Simulation summary

The reaction MoCl5 → MoCl4* + Cl* at a full inhibitor layer of acetone (bound by acetone → C3H5O* + ½ H2; 4.7 per nm²) on bare (110) face of tungsten (1.48 nm² cell) was studied in rev-vdW-DF2//r²SCAN+rVV10 (remark: not checked against measurements; an unconfirmed saddle; the inhibitors move aside, over an unknown barrier), where its saddle-point energy relative to the isolated reactants equals -0.91 eV and its shift of the transition-state energy by the inhibitor, inhibited less uninhibited surface, each at its best site equals 5.22 eV.

The reaction Ru(tmm)(CO)3 → RuC7H6O3* (in which the surface's O-H bond parts; Ru(tmm)(CO)3 = tricarbonyl(trimethylenemethane)ruthenium) at a full inhibitor layer of (dimethylamino)trimethylsilane (bound by SiMe3(NMe2) + H* → SiC3H9* + C2H7N; 3.1 per nm²), less one molecule per cell, on hydroxyl-covered (-111) face of monoclinic-phase HfO₂ with 2.3 singly coordinated and 2.3 bridging OH species per nm² (1.31 nm² cell) was studied in r²SCAN+rVV10 (remark: not checked against measurements; the reference layer relaxed to a lower form), where its saddle-point energy relative to the isolated reactants equals 0.21 eV, its energy barrier with respect to the adsorbed state equals 0.87 eV, its shift of the transition-state energy by the inhibitor, inhibited less uninhibited surface, each at its best site equals 0.50 eV and its energy of the adsorbed products relative to the separated reactants equals -0.67 eV.